isolated neutral Li–Au atom pair, lowest-lying state found, taken as positive with the positive pole at Au
functional: scalar-relativistic r²SCAN
dipole moment at R = 0.4 Å: -2.14 D
dipole moment at R = 0.45 Å: -2.06 D
dipole moment at R = 0.5 Å: -1.99 D
dipole moment at R = 0.6 Å: -2.06 D
dipole moment at R = 0.7 Å: -2.59 D
dipole moment at R = 0.8 Å: -3.58 D

a single Rh adatom on bare NiSi(010), in the setting Pnma, whose b is the shortest axis
functional: r²SCAN+rVV10
remark: probably depends on the cell's size; the thin slab distorts; the surface is metastable, as it has a lower form
dTS(ad–Si), shortest, lowest-barrier hop: 2.19 Å
vertical distance above the clean surface's outermost atom at the saddle of the minimum-barrier hop: 1.38 Å
q_Bader(TS), lowest-barrier hop: -0.99 e
adatom spin moment magnitude (Hirshfeld) at the lowest-barrier hopping saddle point: 0.00 Bohr magnetons

an isolated pair of neutral Co and W atoms, lowest electronic state found, the interaction energy over the bare nuclei's repulsion
functional: scalar-relativistic r²SCAN
remark: not checked against measurements; r2SCAN's free Co atom has a configuration that isn't the lowest in CCSD(T); lacks spin-orbit coupling, which matters here
screening function φ(1.6 Å): 0.000118
screening function φ(1.8 Å): -5.82e-05
screening function φ(2 Å): -0.000111

beta-trisilicon tetranitride (space group P6_3/m, No. 176), O–P defect pair (O_N–P_Si), charge +1, spin 1/2, on the N site with 3 Si at a mean 1.73 Å, about Cs symmetry, nucleus: Si with 4 N at 1.72 to 1.78 Å, 3.07 Å from the atom with the most spin, mean of 2 alike
functional: PBEsol on HSE06 geometries
remark: this charge is never the stable one; the isotropic part lacks core polarization
Si-29 contact hyperfine constant: -8.32 MHz
²⁹Si anisotropic hyperfine parameter b (with A∥ = a + 2b): -1.16 MHz

orthorhombic disilicon dinitride oxide (space group Cmc2_1, No. 36), P at the Si position, charge +1, C1 symmetry, atom: the defect's P, with 1 O and 3 N as neighbours
functional: PBEsol at r²SCAN's lattice
largest wavenumber from the one-atom partial Hessian (rest of the lattice frozen): 672 cm^-1

gas-phase reaction TeH(iPr) → TeH + iPr
functional: a collision-limit estimate on CCSD(T)//PBE0-D3(BJ)
remark: not checked against measurements; spin-orbit coupling is treated only roughly
upper bound on log10(k∞/s⁻¹) at 200 °C: -5.3
upper bound on log10(k∞/s⁻¹) at 300 °C: -1.3
upper bound on log10(k∞/s⁻¹) at 400 °C: 1.5

fluorine incorporated in place of oxygen in an amorphous oxide of In, Ga and Zn in the atomic ratio 2:1:1, charge -1, as a fluoride ion, with two electrons trapped near it, with F bonded to Zn at 2.03 Å, In at 2.17 Å, Ga at 2.19 Å
functional: r2SCAN
remark: a learned potential made the glass; in a larger cell the conduction band may take its electrons
maximum harmonic wavenumber ν̃_max of the defect atoms, host held fixed: 394 cm^-1
AIM charge q(F) of that atom: -0.80 e

BN adsorbed on Ni-terminated δ-Ni2Si(100) (axes b < a < c)
functional: optB88-vdW//rev-vdW-DF2
remark: the same calculation in rev-vdW-DF2 missed its lab check
formation energy relative to BH3(g), NH3(g) and H2(g): -0.61 eV

wurtzite aluminium nitride, O–vacancy defect pair (O_N–V_Al), charge 0, spin 1, about Cs symmetry, nucleus: N with 3 Al at 1.82 to 1.83 Å, 3.36 Å from the atom with the most spin
functional: HSE06
isotropic ¹⁴N hfcc: 10.1 MHz
axial part b of the ¹⁴N hyperfine interaction (A∥ = a_iso + 2b): 5.78 MHz
¹⁴N nuclear quadrupole coupling constant: 1.40 MHz
ηQ: 0.01
Voronoi spin population of the atom: 0.240 electrons
s contribution to the site's PAW-sphere spin magnetisation: 0.010 electrons

polar orthorhombic (Pca21) Hf0.25Zr0.75O2 with Ce on 3.12% of the cation sites, at zero stress, one Zr24Hf7CeO64 SQS realization, spatially uniform switching, roles of polar and spacer layers exchanged
functional: r²SCAN+rVV10
remark: another path to the same state is lower
transition-state cell volume normalised by the number of cation sites: 36.37 Å3
calculated band gap (at the transition state): 2.56 eV

C (space group Fd-3m), interstitial O, neutral, 1e20 defects/cm³
functional: r²SCAN + T-matrix and Boltzmann transport
remark: this method missed its lab check; rough, as an atom is too loosely held to be harmonic
mode-averaged phonon-defect scattering rate at 4 THz with only the interatomic force constants (IFCs) perturbed: 0.11 ns⁻¹
mode-averaged phonon-defect scattering rate at 6 THz with only the interatomic force constants (IFCs) perturbed: 1.1 ns⁻¹
mode-averaged phonon-defect scattering rate at 8 THz with only the interatomic force constants (IFCs) perturbed: 17 ns⁻¹
mode-averaged phonon-defect scattering rate at 12 THz with only the interatomic force constants (IFCs) perturbed: 43 ns⁻¹
mode-averaged phonon-defect scattering rate at 16 THz with only the interatomic force constants (IFCs) perturbed: 57 ns⁻¹
mode-averaged phonon-defect scattering rate at 24 THz with only the interatomic force constants (IFCs) perturbed: 81 ns⁻¹

two H at a single O vacancy site in amorphous In Ga Zn oxide with In, Ga and Zn in the atomic ratio 5:1:3, average over sites
functional: HSE06 (relaxed in HSE06)
remark: a learned potential made the glass; not checked against measurements; a larger cell would probably lower r2SCAN's barrier at most sites
lowest one-step barrier height ΔE‡ from a pair of M–H species to M–H plus hydroxyl (q = 0): 1.37 eV
lowest activation energy Ea for forming H2 from two metal–hydrogen bonds in one step (charge 0): 1.13 eV

hydroxylated monoclinic HfO2 (-111) facet with 2.3 terminal OH and 2.3 μ-OH groups per nm², Br atom (bonded to Hf of the surface; accepting an H bond from O) of reacted HfBr4 (split into Br3Hf (on Hf and O) and Br (on Hf)), θ = 0.76 nm⁻²
functional: HSE06 ΔSCF on r²SCAN+rVV10 geometries
remark: its lab check passed, but had no case like this; other products may be lower
BE(Br 3d5/2) relative to E_vac of the surface prior to adsorption (single-line experimental calibration): 73.03 eV

NiHCl_ads on nickel (111)
functional: rev-vdW-DF2
shortest bond from adsorbate Ni to surface Ni: 2.30 Å
d(Cl_ads–Ni_surf), shortest: 2.29 Å
d(H_ads–Ni_surf), shortest: 1.61 Å
d(Ni–Cl) in the adsorbate: 2.16 Å
d(Ni–H) in the adsorbate: 1.59 Å

lone ruthenium adatom on a pseudomorphic Pd monolayer film on Mo(110)
functional: r²SCAN+rVV10
remark: the added element's arrangement is assumed
energy change on exchange with a top-layer atom: -1.607 eV

gaseous HfCl4(CO), name: carbonyltetrachlorohafnium
functional: ωB97X-D3(BJ)
shortest central atom–ligand distance d(Hf–Cl): 2.321 Å
maximum centre-to-ligand Hf–Cl distance: 2.339 Å
Hf–C distance: 2.594 Å
θ_min(C–Hf–Cl): 78 °
largest C–Hf–Cl bond angle: 180 °
θ_min(Cl–Hf–Cl): 102 °